r²SCAN run on TiVAl6 [P4/mmm, #123] finished: mean interband ε″ (800–2500 nm) = 23
r²SCAN run on SrPt3Al2 [P6/mmm, #191] finished: absorptive part of the interband relative permittivity at 0.5 eV = 51, absorptive part of the interband relative permittivity at 0.75 eV = 69, absorptive part of the interband relative permittivity at 1 eV = 31, absorptive part of the interband relative permittivity at 1.25 eV = 22, absorptive part of the interband relative permittivity at 1.5 eV = 18, absorptive part of the interband relative permittivity at 2 eV = 10
r²SCAN run on Cu3VSeS3 [R3m, #160] finished: 3p-projected electron count per S site in the occupied bands = 4.7, mean energy of the filled sulfur 3p states measured from the valence band edge = -3.93 eV
r²SCAN run on Ti8MoSi2 [C2/m, #12] finished: ⟨q_Bader⟩(Ti) = 0.83 e, ⟨q_Bader⟩(Mo) = -2.18 e, ⟨q_Bader⟩(Si) = -2.23 e
r²SCAN run on ScHfIn2 [Cmmm] finished: zz component of the Sc electric-field-gradient tensor in its principal axis system = -1.79 ×10²¹ V/m², EFG asymmetry (Sc) = 0.88, size of the Sc NMR quadrupolar coupling CQ = 9.51 MHz, highest NQR transition frequency for Sc = 1.87 MHz, zz component of the Hf electric-field-gradient tensor in its principal axis system = -12.8 ×10²¹ V/m², EFG asymmetry (Hf) = 0.72
r²SCAN run on silver tetracyanoaurate [P2/c, #13] finished: E above hull = 586 meV/atom, cohesive energy = 5.03 eV/atom, theoretical density = 3.46 g/cc, formation energy E_f calculated with spin–orbit coupling (SOC) = 0.554 eV/atom
r²SCAN run on Gd3InO6 [Cmc21, #36] finished: 5p-projected electron count per In site in the occupied bands = 0.7, mean energy of the filled indium 5p states measured from the valence band edge = -2.69 eV, 2p-projected electron count per O site in the occupied bands = 4.9, mean energy of the filled oxygen 2p states measured from the valence band edge = -1.68 eV
r²SCAN run on Nb14IrPd [Cmmm, #65] finished: ⟨q_Bader⟩(Nb) = 0.22 e, ⟨q_Bader⟩(Ir) = -1.83 e, ⟨q_Bader⟩(Pd) = -1.23 e
r²SCAN run on Ag2RhGa [P4/mmm, #123] finished: resistivity × MFP, worst axis = 34.4 ×10⁻¹⁶ Ω m²
r2SCAN+rVV10 run on La6P3TeSe2 [C2/m, #12] finished: D(EF) with spin-orbit interaction = 0.40 per eV per atom
r2SCAN+U run on Ca2CrTa2O8 [P-1] finished: largest spin magnetic moment in an atom-centered sphere = 3.05 Bohr magnetons
r²SCAN run on Sc4AsTe2S [P2/m, #10] finished: mean interband ε″ (800–2500 nm) = 12